First-principles data

rVV10 gives an ultrathin sheet of ZrNbTe4 (C2/m) (1L) a ΔEf of -0.45 eV/atom.

PBEsol predicts that the (100) surface of BaPtNiAl5 (Imm2) (6.2 Å film) has a computed energy band gap of 0.00 eV.

OFR2 predicts that TiGa2 (I41/amd) has a N(E) within ~0.4 eV of EF of 0.409 states/eV per atom.

OFR2 gives tantalum-site tungsten in TaNbSi3C5 (P3m1) (substituted fraction x = 1/4) a N(E) within ~0.4 eV of EF of 0.341 states/eV per atom.

r²SCAN+D3(BJ) gives an Al2B3As3Sb2(010) slab (Imm2) (3.7 Å slab) (remark: doubtful: the cells may differ in a second way, such as a distortion that only some of them made, so their differences needn't come from the stated change) a N(E) within ~0.2 eV of EF of 0.301 states/eV per atom.

SG4 gives a neutral nickel-on-lanthanum antisite (7-fold site) in La4Ni3Pb4 (R3) (simulation box of 33 atoms) a N(E) within ~0.4 eV of EF of 0.756 states/eV per atom.

OFR2 predicts that Ta9Ni2S6 (P-62m) has a N(E) within ~0.4 eV of EF of 0.453 states/eV per atom.

HISS gives a (110)-oriented film of Au3Sn2Sb (roughly 13 angstroms thick, using the ordered phase's crystallographic axes, outermost tin atoms replaced by indium) a WF of 4.26 eV.

LDA gives arsenic-site selenium (next to 4 Al) in Ga3Al2As3Sb2 (C2) (substituted fraction x = 1/9) (remark: doubtful: it includes the strain energy of another functional's geometry) a substitution energy E_sub of 0.21 eV.

MACE-MPA-0 (machine-learned potential) predicts that a neutral S-on-Se antisite in Ge3SSeTe (Cm) (24-atom cell, from the pure elements) has a formation energy E_f of 0.04 eV.

vdW-DF-C09 predicts that a (001)-oriented film of Pt6Cu5Sb (roughly 12 angstroms thick, using the ordered phase's crystallographic axes, outermost copper atoms replaced by gold) has a WF of 5.56 eV.

HISS gives Na3Sr3La3O2F16 (P1) (far pair) a computed E_LUMO − E_HOMO of 4.849 eV, a total spin moment ms of the cell of 2 μB and a largest on-site spin moment of 0.920 μB.

MS1 gives O substituting for N in a sheet of ZrNCl (1 in 8) (remark: doubtful) a total spin moment ms of the cell of 0.333 μB and a largest on-site spin moment of 0.038 μB.

r²SCAN+rVV10 predicts that a neutral aluminum vacancy in CrPt2Al (P4/mmm) (32-atom simulation cell, with respect to the elemental phases) has a formation energy E_f of 2.84 eV.

HSE06 gives a Heusler HfPd2Sn(110) slab (Fm-3m) (9.2 Å slab) a WF of 4.26 eV.

r²SCAN gives a (110)-oriented film of Sr3CaZn2 (thickness ~8 Å, Y replacing the outermost Ca atoms) a N(E) within ~0.2 eV of EF of 0.933 states/eV per atom.

DD-RSH-CAM predicts that a neutral Zn vacancy (site 3 of 3) in ScZn3GaO6 (R3m) (33-atom cell) has a computed E_LUMO − E_HOMO of 2.305 eV, a total spin moment ms of the cell of 2 μB and a largest on-site spin moment of 0.829 μB.

PET-OMat-S (machine-learned potential) predicts that a neutral Y vacancy in Y2ScCu3 (P4/mmm) (24-atom cell, from the pure elements) has a formation energy E_f of 2.01 eV.

r²SCAN gives a neutral arsenic-on-silicon antisite (site 2 of 3) in a sheet of silicon arsenide (arsenic-rich, 36 atoms/cell) a formation energy E_f of 1.11 eV.

mBEEF predicts that a Pt7Ga2Sn(100) slab (I4/mmm) (8.1 Å slab) has a WF of 5.12 eV.

HSE12 predicts that a neutral calcium vacancy in CaMo2O4 (Cmcm) (simulation box of 42 atoms) has a N(E) within ~0.4 eV of EF of 0.152 states/eV per atom.

PBEsol+SOC predicts that europium hydride chloride (P4/nmm) (remark: doubtful) has a largest on-site spin moment of 6.599 μB and a largest orbital moment magnitude on any atom of 0.130 μB.

HSE06 gives a Cd2ZnTe3(100) slab (C2) (6.7 Å slab) an ionization potential of 5.77 eV.

r²SCAN predicts that the (11-20) surface plane of kotulskite (palladium monotelluride) (P63/mmc) (10.4 Å slab) has an average nearest-neighbor distance of 2.703 Å, a separation of the film's two opposite outermost atomic planes of 8.328 Å and a shortest interatomic distance of 2.663 Å.

SevenNet-0 (machine-learned potential) predicts that La2Zr2O5Te2 (I4/mmm) has an elastic stiffness coefficient c44 of 22.75 GPa, a Poisson's ratio νH in the Hill approximation of 0.306, a longitudinal wave speed cL in a polycrystal of 4.473 km s⁻¹, a transverse sound velocity vt of the polycrystalline aggregate of 2.364 km s⁻¹ and a Debye temperature derived from elastic moduli of 286.6 K.

PBEsol gives ScAgGe (P-62m) a ΔEf of -0.64 eV/atom.

HSE12 predicts that Zn5S2SeTe2 (Cm) has a computed energy band gap of 2.26 eV.

SevenNet-0+D3(BJ) (machine-learned potential) predicts that LaY2Sc3O9 (Cm) has a ΔEf of -3.55 eV/atom.

r²SCAN gives Sn substituting for Ga in Ba5InGa2 (Fmmm) (1 in 8) a substitution energy E_sub of -0.97 eV.

r²SCAN gives rhodium-site gold in A15 Cr3Rh (Pm-3n) (substituted fraction x = 1/8) a cell length a of 4.609 Å, a mean distance between the dopant and its 12 nearest neighbours of 2.638 Å and a volume change per atom of 0.990 %.

r²SCAN predicts that lead-site antimony (site 3 of 3) in Pb3Hf2SnO9 (P3m1) (substituted fraction x = 1/9) has a cell length a of 5.842 Å, a c-axis lattice parameter of 7.223 Å, a mean distance between the dopant and its 3 nearest neighbours of 2.074 Å and a volume change per atom of 0.319 %.

r²SCAN+rVV10 gives Co4NiCu2 (R3m) a total magnetic moment per atom of 1.14 μB per atom.